[r²SCAN] Nb₃AsS₃ (space group P6₃/m): niobium 4d density of states at the Fermi energy per eV per niobium atom = 0.55, arsenic 4s density of states at the Fermi energy per eV per arsenic atom = 0.003, arsenic 4p density of states at the Fermi energy per eV per arsenic atom = 0.14, sulfur 3p density of states at the Fermi energy per eV per sulfur atom = 0.12
[r²SCAN] Y2Pt5Zn5 (space group Pmmm): yttrium 4d density of states at the Fermi energy per eV per yttrium atom = 0.84, platinum 5d density of states at the Fermi energy per eV per platinum atom = 0.19, zinc 3d density of states at the Fermi energy per eV per zinc atom = 0.013
[r2SCAN+rVV10] La₃Sb₂Se (space group P3̄m1): lanthanum 5d density of states at the Fermi energy per eV per lanthanum atom = 0.49, lanthanum 4f density of states at the Fermi energy per eV per lanthanum atom = 0.088, antimony 5s density of states at the Fermi energy per eV per antimony atom = 0.002, antimony 5p density of states at the Fermi energy per eV per antimony atom = 0.086, selenium 4p density of states at the Fermi energy per eV per selenium atom = 0.044
[r²SCAN] Ti5Sn3Si (space group P63/mcm): titanium 3d density of states at the Fermi energy per eV per titanium atom = 1.02, tin 5s density of states at the Fermi energy per eV per tin atom = 0.007, tin 5p density of states at the Fermi energy per eV per tin atom = 0.10, silicon 3p density of states at the Fermi energy per eV per silicon atom = 0.15
[r²SCAN] AlCu₂Yb₂ (space group Immm): ytterbium 5d density of states at the Fermi energy per eV per ytterbium atom = 0.47, ytterbium 4f density of states at the Fermi energy per eV per ytterbium atom = 1.04, copper 3d density of states at the Fermi energy per eV per copper atom = 0.090, aluminum 3p density of states at the Fermi energy per eV per aluminum atom = 0.71
[r²SCAN] Al₃ZnAg₆ (space group P2₁/m): silver 4d density of states at the Fermi energy per eV per silver atom = 0.050, zinc 3d density of states at the Fermi energy per eV per zinc atom = 0.006, aluminum 3p density of states at the Fermi energy per eV per aluminum atom = 0.34
[r²SCAN] RhZrHf (space group P4/nmm): hafnium 5d density of states at the Fermi energy per eV per hafnium atom = 0.55, zirconium 4d density of states at the Fermi energy per eV per zirconium atom = 0.59, rhodium 4d density of states at the Fermi energy per eV per rhodium atom = 0.60
[r²SCAN] SnZn₂Ca₂ (space group Cmmm): calcium 3d density of states at the Fermi energy per eV per calcium atom = 0.41, zinc 3d density of states at the Fermi energy per eV per zinc atom = 0.005, tin 5s density of states at the Fermi energy per eV per tin atom = 0.038, tin 5p density of states at the Fermi energy per eV per tin atom = 0.33
[r²SCAN] BiIrCa₂N (space group P4/mmm): calcium 3d density of states at the Fermi energy per eV per calcium atom = 0.16, iridium 5d density of states at the Fermi energy per eV per iridium atom = 0.71, bismuth 6s density of states at the Fermi energy per eV per bismuth atom = 0.019, bismuth 6p density of states at the Fermi energy per eV per bismuth atom = 0.79, nitrogen 2p density of states at the Fermi energy per eV per nitrogen atom = 0.25
[r²SCAN] LaAu8Zn4 (space group I4/mmm): lanthanum 5d density of states at the Fermi energy per eV per lanthanum atom = 0.79, lanthanum 4f density of states at the Fermi energy per eV per lanthanum atom = 0.089, gold 5d density of states at the Fermi energy per eV per gold atom = 0.071, zinc 3d density of states at the Fermi energy per eV per zinc atom = 0.007
[r²SCAN] Sn₂ZnPdCa (space group I4̄m2): calcium 3d density of states at the Fermi energy per eV per calcium atom = 0.29, palladium 4d density of states at the Fermi energy per eV per palladium atom = 0.28, zinc 3d density of states at the Fermi energy per eV per zinc atom = 0.013, tin 5s density of states at the Fermi energy per eV per tin atom = 0.046, tin 5p density of states at the Fermi energy per eV per tin atom = 0.46
[r²SCAN] Fe₉NbTi₂ (space group R3̄m): titanium 3d density of states at the Fermi energy per eV per titanium atom = 0.44, niobium 4d density of states at the Fermi energy per eV per niobium atom = 1.15, iron 3d density of states at the Fermi energy per eV per iron atom = 0.39